{"compound": "elementary step CH₃CH₂OH* → CH₃CH₂O* + H* over Ru(0001) in the presence of 1.3 adsorbed PhEt molecules per nm²", "system": "1.59 nm² cell, PhEt: ethylbenzene", "method": "harmonic transition-state theory on RPBE//rev-vdW-DF2", "log10(k_rev/s⁻¹) at 300 °C, per site at unit coverages": 2.2}
{"compound": "[11̄0] symmetric tilt boundary Σ17(334) in Au (fcc)", "method": "GGA-PBEsol", "remark": "not checked against measurements; a lower structure may exist; the work of separation may be too high; may depend on the cell's size", "work of separation into two free surfaces [J m⁻²]": 1.81}
{"compound": "CHF₂Br → CHF₂ + Br (gas phase)", "method": "PBE0-D3(BJ)//ωB97X-D3(BJ)", "remark": "not checked against measurements", "BDE(0 K) [eV]": 2.91}
{"compound": "dimerized Si(100) (2×1) with a monolayer of Cl, one on each dimer atom", "system": "N atom (bonded to H and 2 C) of intact adsorbed imidazole, adsorbate coverage of 0.85 per nm²", "method": "r²SCAN on r²SCAN+rVV10 geometries", "remark": "a bond of the surface opens", "ground-state QTAIM charge of N [e]": -1.37}